DFT results

* V_O with added H near the a-HfO₂/a-Al₂O₃ interface, 0.9 Å into the a-HfO₂ from interface 1: r²SCAN (remark: one site in one model; a metastable level in HSE06; the glass itself may hold the carrier; includes a wider rearrangement of the stack; the same calculation in HSE06 missed its lab check) +1/0 trap level above the valence band edge of amorphous HfO₂ 4.05 eV
* an O vacancy with added 2 H near the interface of amorphous HfO2 on amorphous SiO2, 2.0 Å into the amorphous HfO2 from interface 1: HISS (remark: one site in one model; the passivant doesn't stay bonded at the defect; the defect moves or rebonds away from this site; an unsure charge correction; the same calculation in HSE06 missed its lab check) +4/+2 trap level above the valence band edge of amorphous HfO₂ 3.07 eV